When COH* → OH* + C* on Rh(111) is calculated with r2SCAN+rVV10//rev-vdW-DF2 (remark: the same calculation in rev-vdW-DF2 missed its lab check; the slab's lower magnetic state isn't used), the activation barrier from the adsorbed reactant is 1.70 eV.

When atomic N adsorbed on hydroxylated monoclinic HfO2(-111), with 2.3 terminal OH, 2.3 bridging OH and 2.3 H2O per nm² (coverage 0.76 per nm², reacted: NOH2 (with H2O from the surface, on Hf)) is calculated with r2SCAN+rVV10 (remark: not checked against measurements; other products may be lower), the reactive adsorption energy from the gas (negative if exothermic) is -1.92 eV.

We ran r²SCAN on an O atom (bonded to 3 In; 3.99 Å from the defect) at interstitial H (charge +1; as a hydroxyl; nearest metals In at 2.8 Å, Zn at 2.9 Å, In at 3.0 Å, Zn at 3.0 Å and In at 3.1 Å) in reduced-density amorphous InGaZnO4 (ρ = 5.24 g cm⁻³) (remark: such values missed their lab check; a learned potential made the glass; includes a lasting rearrangement of the glass) and found that its quadrupole coupling C_Q of ¹⁷O is 4.19 MHz and its field-gradient asymmetry η is 0.47.

When Mn-doped tetragonal (P42/nmc) Hf0.5Zr0.5O2 with Mn on 3.12% of cation sites and compensating vacancies on 1.56% of O sites (0 GPa, Zr16Hf15MnO63 quasirandom supercell, single configuration) is calculated with HSE06 on r2SCAN+rVV10 geometries (remark: not checked against measurements), the computed band gap (counting any defect levels) is 4.32 eV.

When the reaction Co(tmeda)Cl2* + SiCl3* → Co(tmeda)Cl* + SiCl4* on Si-terminated CoSi2(111) (tmeda: tetramethylethylenediamine) is calculated with rev-vdW-DF2 (remark: close to its periodic image, so may depend on the cell's size; further bonds break past the saddle), the Co-Cl distance in the transition state (breaking bond) is 3.65 Å, the Cl-Si distance in the transition state (forming bond) is 2.84 Å, the magnitude of the transition state's imaginary frequency (rigid slab) is 91 cm-1, the net Bader charge on the adsorbate in the transition state is -1.12 e and the zero-point correction to the forward barrier is 0.05 eV.

When the reaction [Ta(HPO4)(OH)3(H2O)2] + H3PO4 ⇌ [Ta(H2PO4)2(OH)3(H2O)] + H2O in aqueous solution (ligand, in any protonation state: phosphate) is calculated with LC-ωPBE-D3(BJ)/SMD//B3LYP-D4 with no outer waters (remark: not checked against measurements, and ωB97M-V/SMD's mean absolute error on binding constants is 8.1 log units), the log10 of the equilibrium constant at 25 °C is 9.4.

When an O atom (bonded to 3 In; 3.26 Å from the defect) at interstitial H (charge -1; as a hydroxyl; nearest metals Ga at 2.4 Å, In at 2.8 Å, In at 3.0 Å, In at 3.1 Å and In at 3.1 Å) in a-In–Ga–Zn–O with cation ratio In:Ga:Zn = 10:1:1 is calculated with LAK on r2SCAN geometries (remark: such values missed their lab check; a learned potential made the glass; metals trap two of the electrons, and in HSE06 such forms are almost never as stable as charge +1; includes a lasting rearrangement of the glass), the quadrupole coupling C_Q of ¹⁷O is 5.34 MHz.

We ran HSE06 on r2SCAN+rVV10 geometries on Al0.67Sc0.33N:Y (12.5 cat%), layered hexagonal structure with the layers fixed flat (0 GPa, Al26Sc16Y6N48 quasirandom supercell, single configuration) (remark: not checked against measurements) and found that its energy relative to the wurtzite phase is 89.8 meV per formula unit.

We ran RPBE at r2SCAN's lattice on a pair made of a hydrogen interstitial defect and a carbon-for-phosphorus substitution in ZB InP (charge 0, C3v symmetry, local vibrational mode: the highest of 4, mainly a stretch of C-H) and found that its harmonic wavenumber (64-site cell, one k-point) is 2852 cm-1.

When the reaction Ge-H* + GeH4 → Ge-GeH3* + H2 on H-terminated Ge(100)-(2×1), one H per surface dimer atom (1.28 nm² supercell, gas pressure 10 Pa) is calculated with transition-state theory on HSE06-D3(BJ)//r2SCAN+rVV10 (remark: r2SCAN+rVV10 missed its lab check on sticking probabilities; other bonds change too), the Arrhenius activation energy of the reaction from the adsorbed state (250 °C) is 1.83 eV, the log10 of the rate constant of the reaction from the adsorbed state in s⁻¹ (250 °C) is -5.5, the log10 of the reverse rate constant in s⁻¹ (250 °C) is -11.0 and the log10 of the reaction probability per collision (250 °C) is -17.5.

When the reaction Al(CH2CHCH2)(CH3)2* → Al(CH3)2* + CH2CHCH2* on Al/Ir-terminated IrAl(110) is calculated with rev-vdW-DF2 (remark: this method missed its lab check), the activation barrier from the adsorbed reactant is 0.43 eV and the energy of the transition state relative to the gas-phase reactant is -2.39 eV.

We ran ωB97M-V//ωB97X-D3(BJ) on the gas-phase dissociative electron attachment e⁻ + HNsBu2 → CH3CHNHCH(CH3)CH2CH3 + C2H5⁻ (parent molecule: di-sec-butylamine) (remark: not checked against measurements) and found that its thermochemical threshold energy at 0 K is 3.57 eV.